| compound | space group | theory | remark | result |
|---|---|---|---|---|
| ordered ZnS0.2Te0.8 | I-4m2 | PET-OMAD-S (machine-learned potential) | - | C44 33.37 GPa; VRH Poisson's ratio 0.294; polycrystalline longitudinal sound velocity 3.944 km s⁻¹; polycrystalline transverse sound velocity 2.131 km s⁻¹; Debye temperature from elastic wave velocities 238.8 K |
| Ti2V2Ir intermetallic | I4/mmm | MACE-MPA-0 (machine-learned potential) | - | C44 55.73 GPa; VRH Poisson's ratio 0.338; polycrystalline longitudinal sound velocity 5.536 km s⁻¹; polycrystalline transverse sound velocity 2.738 km s⁻¹; Debye temperature from elastic wave velocities 374.0 K |
| LuFClI | R3m | SevenNet-l3i5+D3(BJ) (machine-learned potential) | - | C44 3.96 GPa; VRH Poisson's ratio 0.321 |
| potassium silver fluoride (K2AgF5) | P4/mmm | PET-MAD-S 1.6 (machine-learned potential) | - | C44 0.56 GPa; maximum zone-centre vibrational frequency of the computational cell 548.6 cm^-1; VRH Poisson's ratio 0.414; polycrystalline longitudinal sound velocity 3.013 km s⁻¹; polycrystalline transverse sound velocity 1.151 km s⁻¹; Debye temperature from elastic wave velocities 148.8 K |
| gallium lead bromide (Ga2PbBr6) | R3 | SevenNet-0+D3(BJ) (machine-learned potential) | - | C44 3.97 GPa; VRH Poisson's ratio 0.365 |
| InNb4C2P | P-6m2 | PBEsol | - | C44 140.3 GPa; VRH Poisson's ratio 0.252; polycrystalline longitudinal sound velocity 6.667 km s⁻¹; polycrystalline transverse sound velocity 3.838 km s⁻¹; Debye temperature from elastic wave velocities 521.1 K |
| zinc hafnium nitride (ZnHfN2) | I4_1/amd | PET-OMAD-S (machine-learned potential) | - | C44 110.8 GPa; VRH Poisson's ratio 0.290; polycrystalline longitudinal sound velocity 5.820 km s⁻¹; polycrystalline transverse sound velocity 3.167 km s⁻¹; Debye temperature from elastic wave velocities 472.4 K |
| lead hafnium titanium oxide (Pb2HfTiO6) | R3 | MACE-MPA-0 (machine-learned potential) | doubtful: it relaxed to a cell whose proportions differ from the given one's by over 8% | C44 1.96 GPa; VRH Poisson's ratio 0.263; polycrystalline longitudinal sound velocity 2.550 km s⁻¹; polycrystalline transverse sound velocity 1.445 km s⁻¹; Debye temperature from elastic wave velocities 181.1 K |
| MgLaYAl intermetallic | F-43m | PBEsol | - | C44 52.53 GPa; Drude ħω_p (rms average over x, y and z) 2.353 eV; mean ρ0 × λ over crystal directions 26.05 10⁻¹⁶ Ω m²; VRH Poisson's ratio 0.236; polycrystalline longitudinal sound velocity 4.596 km s⁻¹; polycrystalline transverse sound velocity 2.701 km s⁻¹ |
| ZnBaOSe | P6_3mc | MACE-MPA-0+D3(BJ) (machine-learned potential) | - | C44 26.96 GPa; VRH Poisson's ratio 0.315; polycrystalline longitudinal sound velocity 3.995 km s⁻¹; polycrystalline transverse sound velocity 2.078 km s⁻¹; Debye temperature from elastic wave velocities 243.4 K |
| magnesium lead tin sulfide (MgPb2Sn2S5) | R3m | PET-OMat-S (machine-learned potential) | - | C44 40.93 GPa; VRH Poisson's ratio 0.291; polycrystalline longitudinal sound velocity 3.999 km s⁻¹; polycrystalline transverse sound velocity 2.173 km s⁻¹; Debye temperature from elastic wave velocities 249.1 K |
| platinum oxide (PtO) | P4_2/mmc | PBEsol | - | C44 39.70 GPa; VRH Poisson's ratio 0.413; polycrystalline longitudinal sound velocity 4.404 km s⁻¹; polycrystalline transverse sound velocity 1.699 km s⁻¹; Debye temperature from elastic wave velocities 245.7 K |
| ScRbSbH | P3m1 | SevenNet-0+D3(BJ) (machine-learned potential) | - | C44 11.05 GPa; VRH Poisson's ratio 0.351; polycrystalline longitudinal sound velocity 2.994 km s⁻¹; polycrystalline transverse sound velocity 1.433 km s⁻¹; Debye temperature from elastic wave velocities 154.8 K |
| copper zinc lead sulfide (Cu2ZnPbS4) | I-42m | SevenNet-0 (machine-learned potential) | - | C44 19.46 GPa; VRH Poisson's ratio 0.389; polycrystalline longitudinal sound velocity 3.996 km s⁻¹; polycrystalline transverse sound velocity 1.706 km s⁻¹; Debye temperature from elastic wave velocities 207.3 K |
| ordered AlP0.6Sb0.4 | I-4m2 | PET-OMAD-S (machine-learned potential) | - | C44 44.72 GPa; VRH Poisson's ratio 0.292; hardness (Vickers, empirical estimate) 5.001 GPa; polycrystalline longitudinal sound velocity 5.829 km s⁻¹; polycrystalline transverse sound velocity 3.159 km s⁻¹; Debye temperature from elastic wave velocities 365.9 K |
| AgY2 intermetallic | P4/mmm | PET-MAD-S 1.6 (machine-learned potential) | - | C44 32.11 GPa; VRH Poisson's ratio 0.292; polycrystalline longitudinal sound velocity 3.780 km s⁻¹; polycrystalline transverse sound velocity 2.050 km s⁻¹; Debye temperature from elastic wave velocities 226.8 K |